monoclinic SrAgCdF6 in C2 by r2SCAN → Ag–F nearest-neighbor distance 2.12 Å, Cd–F nearest-neighbor distance 2.16 Å, Sr–F nearest-neighbor distance 2.38 Å
tetragonal K4TlAt5 in I4/mmm by r2SCAN+rVV10 → K–At nearest-neighbor distance 3.56 Å, Tl–At nearest-neighbor distance 3.56 Å
tetragonal NbCoIrGa in I-4m2 by r2SCAN → Co–Ga nearest-neighbor distance 2.67 Å, Nb–Co nearest-neighbor distance 2.67 Å, Nb–Ir nearest-neighbor distance 2.67 Å
Sc6Zr2Ag in P-62m by r2SCAN → Sc–Ag nearest-neighbor distance 2.88 Å, Sc–Zr nearest-neighbor distance 3.12 Å
rhombohedral LiAc2USe6 in R3 by r2SCAN+rVV10 → Li–Se nearest-neighbor distance 2.64 Å, U–Se nearest-neighbor distance 2.72 Å, Ac–Se nearest-neighbor distance 3.07 Å
rhombohedral NaCu3Te2 in R-3m by r2SCAN → Cu–Cu nearest-neighbor distance 2.57 Å, Cu–Te nearest-neighbor distance 2.66 Å, Na–Cu nearest-neighbor distance 3.18 Å
orthorhombic Au14InSb in Amm2 by r2SCAN → Au–In nearest-neighbor distance 2.84 Å, Au–Au nearest-neighbor distance 2.85 Å, Au–Sb nearest-neighbor distance 2.87 Å
orthorhombic Er3Ir3Ga8 in Immm by r2SCAN → Ga–Ga nearest-neighbor distance 2.51 Å, Ir–Ga nearest-neighbor distance 2.54 Å, Er–Ir nearest-neighbor distance 2.92 Å, Er–Ga nearest-neighbor distance 3.00 Å